DFT results

Q: What does HISS give for tungsten on the gallium site near the interface of a-Al2O3 on a-InGa3Zn2O8 (at a depth of 0.6 Å in amorphous InGa3Zn2O8 from interface 1, 4-fold coordinated by O) (remark: one site in one model; shallow levels aren't counted; includes a wider rearrangement of the stack; a lower state of another sort isn't counted)?
A: The stable charge state q for any EF in the a-InGa3Zn2O8 gap is 3 e.

Task: estimate the TASK result for In on Hf's site near the interface of amorphous HfO2 on amorphous InGa3Zn2O8 (5.7 Å into the amorphous HfO2 from interface 2, at a site bonded to 7 O) (remark: one site in one model; shallow levels aren't counted; includes a wider rearrangement of the stack).
Answer: stable charge state q for any EF in the a-InGa3Zn2O8 gap -1 e